Simulation summary

gas-phase dissociative ionization e⁻ + MoCl4(NEtMe) → MoCl3(NEtMe)⁺ + Cl + 2 e⁻ | PBE0-D3(BJ)//ωB97X-D3(BJ) (remark: not checked against measurements) | thermochemical threshold energy at 0 K: 9.72 eV